DFT results

According to r2SCAN+rVV10, a single Cu self-adatom on Cu(110) under 3% biaxial compression has a d_min(adatom–Cu) at the saddle point of the lowest-energy hopping path of 2.33 Å, a zTS − z_top(clean) for the lowest-barrier hop of 0.92 Å, a net atomic charge from Bader analysis at the saddle of the easiest hop of -0.04 e and an adatom spin moment magnitude (Hirshfeld) at the lowest-barrier hopping saddle point of 0.00 μB.